Br diffusion along the Σ5 (310)[001] symmetric tilt grain boundary in fcc Rh by DFT (r2SCAN) (remark: this method missed its lab check) → relative energy of substitutional Br, referenced to the most stable Br state there 0.00 eV, E(Br_Rh + V_Rh pair) − E(most stable Br state there) 0.32 eV, relative energy of the Br interstitial or interstitialcy, referenced to the most stable Br state there 0.72 eV
AlAs (F-43m) with Te on 6.25% of the As sites (1.4×10²¹ cm⁻³), periodic array of neutral dopants, at the undoped r2SCAN lattice, no spin-orbit coupling by HSE06 on r²SCAN geometries (remark: this method missed its lab check) → calculated ΔEg on doping (host-like band edges) -0.037 eV
Ga2O3 (C2/m), β-gallia-type structure, axes b < c < a, β = 104°, in compression along [001], other stresses relaxed by DFT (r2SCAN) (remark: past the first instability in r2SCAN) → minimum Ga–O distance at maximum stress among atoms that are neighbors in the unstrained crystal 1.8 Å, largest separation of initially neighbouring gallium and oxygen atoms at the highest stress reached 2.21 Å
H3PO4-induced splitting of the Si–N bond in a water-solvated silicon nitride cluster (Si(NH2)2(OH)-NHSiH3), 2 further explicit waters, etchant at 1 mol/L, an alternative to the lowest path found, associative path by PBE0-D3(BJ)/SMD//B3LYP-D4 (remark: this method missed its lab check; rough, as a constrained structure stands in for a saddle; ωB97M-V's Si-N barriers are far below those from measured etch rates) → Gibbs energy of activation at 25 °C taken as the largest increase from the reactants or any preceding minimum 47.6 kJ/mol
Zr interstitial in a-Cu50Zr50, relaxed from the largest voids, mean over sites by RPBE on r²SCAN geometries (remark: the same calculation in r2SCAN missed its lab check; a learned potential made the glass; single hops understate the barrier to diffusion) → energy barrier of the most facile single hop 1.14 eV
non-crystalline In-Ga oxide of metal composition In:Ga = 1:2, O atom (bonded to 3 Ga; 3.30 Å from the defect) at an O vacancy holding one H (charge -1; as H on metal; the missing O was bonded to 3 In and 1 Ga; nearest metals Ga at 1.8 Å, In at 2.2 Å, In at 2.4 Å, In at 2.7 Å and Ga at 2.8 Å) by DFT (r2SCAN) (remark: such values missed their lab check; a learned potential made the glass; metals trap two of the electrons, and in HSE06 such forms are almost never as stable as charge +1; includes a lasting rearrangement of the glass) → ¹⁷O C_Q 3.92 MHz, quadrupolar asymmetry 0.57
the reaction Sc(MeCp)3(g) + SiHCl3(g) → ScSi(s) + 3 cyclo[C(CH2)CHCHCHCH](g) + 1/2 H2(g) + 3 HCl(g) by rev-vdW-DF2 (remark: this method missed its lab check, putting depositions too far uphill) → ΔE_rxn (electronic) 7.80 eV, free energy change of the reaction at 200 °C, 1 bar of each gas 4.20 eV, free energy change of the reaction at 300 °C, 1 bar of each gas 3.55 eV, free energy change of the reaction at 400 °C, 1 bar of each gas 2.91 eV
amorphous SiO2 with a free OH surface concentration of 1.4 × 10¹⁴ cm⁻², one impact of a neutral 25 eV Ne atom, incident along the normal, on a line that passes 0.34 Å from O 0.6 Å below the top and 1.46 Å from Si 1.2 Å below the top, slab at 0 K, depths below the host's highest atom, negative above it by r²SCAN molecular dynamics (remark: one trajectory, not a mean; a learned potential made the glass) → distance between the projectile and the closest atom at time 41.5 fs 2.53 Å, distance between the projectile and the closest atom at time 53.5 fs 2.65 Å, distance between the projectile and the closest atom at time 101.5 fs 3.18 Å, distance between the projectile and the closest atom at time 152.5 fs 2.25 Å, distance between the projectile and the closest atom at time 246.5 fs 2.63 Å, distance between the projectile and the closest atom at time 324.9 fs 3.18 Å
one sulfur atom on free-standing monolayer hexagonal BN with a 21.8° tilt boundary made of pentagons and heptagons, with B–B bonds, the relaxed defect's two sides differ, and one is called the upper by rev-vdW-DF2 on r²SCAN+rVV10 geometries (remark: barely checked against measurements; a lower site may be missing) → E_ads at the preferred site (vs. isolated atom, > 0 if bound) 3.60 eV, energy relative to an adatom on the pristine sheet, at its deepest site -2.63 eV
amorphous 1:4:1 indium-gallium-zinc oxide, O atom (bonded to 1 In, 1 Ga and 1 Zn; 2.98 Å from the defect) at interstitial H (charge -1; as H on metal; nearest metals Ga at 1.6 Å, Zn at 1.8 Å, Ga at 2.8 Å, Ga at 2.9 Å and In at 3.1 Å) by DFT (r2SCAN) (remark: not checked against measurements; a learned potential made the glass; usually not the lowest form at this charge; includes a lasting rearrangement of the glass; without the cell's charged background, about 0.2 eV higher per unit of positive charge; with the core hole its sign may differ) → initial-state O 1s core-level shift (CLS) from the mean O binding energy in the defect-free film 0.08 eV, O 1s binding energy shift in the initial-state approximation, relative to the same atom without the defect -0.08 eV
interstitial O near the Al2O3/GaN(0001) interface, 3.8 Å into the amorphous Al2O3 from interface 1, the Ga face, (0001), of GaN against Al2O3, bonded to 2 Al + 1 O at charge 0, bonded to 3 Al at charge -2 by DFT (r2SCAN) (remark: one site in one model; the same calculation in HSE06 missed its lab check) → Hubbard U of the defect level, U_eff, with q = -1 as the middle charge state -0.26 eV
Se on S's site in free-standing monolayer SnS (puckered) by r²SCAN+rVV10 (remark: not checked against measurements) → charge-neutral formation energy, solid Se and α-S references 0.15 eV
amorphous 2:1:1 indium-gallium-zinc oxide, Zn atom (bonded to 4 O; 2.69 Å from the defect) at an O vacancy holding one H (charge -1; as H on metal; the missing O was bonded to 2 In and 1 Ga; nearest metals In at 2.0 Å, In at 2.1 Å, Ga at 2.1 Å, Zn at 2.7 Å and Zn at 3.2 Å) by LAK on r²SCAN geometries (remark: such values missed their lab check; a learned potential made the glass; it may ionize in a larger cell; metals trap two of the electrons, and in HSE06 such forms are almost never as stable as charge +1) → ⁶⁷Zn NMR quadrupolar coupling parameter C_Q -22.6 MHz
amorphous 5:1:3 indium-gallium-zinc oxide, O atom (bonded to 2 In, 1 Ga and 1 Zn; 3.23 Å from the defect) at interstitial H (charge -1; as H on metal; nearest metals In at 1.8 Å, In at 1.9 Å, Zn at 2.8 Å, Ga at 2.9 Å and Zn at 3.2 Å) by DFT (r2SCAN) (remark: such values missed their lab check; a learned potential made the glass; usually not the lowest form at this charge) → ¹⁷O C_Q 2.34 MHz, quadrupolar asymmetry 0.26
zinc-blende GaP (F-43m), Mg on Ga's site next to O on P's site, charge -1, Cs symmetry, local vibrational mode: the 2nd highest of 3 by DFT (r2SCAN) → harmonic ¹⁶O → ¹⁸O isotope shift for the defect O atom -25.4 1/cm
non-crystalline In-Ga oxide of metal composition In:Ga = 2:1, O atom (bonded to 3 In and 1 Ga at 1.87 to 2.30 Å), defect-free, quenched sample 7 by HSE06 on r²SCAN geometries (remark: such values missed their lab check; a learned potential made the glass) → ¹⁷O C_Q 3.70 MHz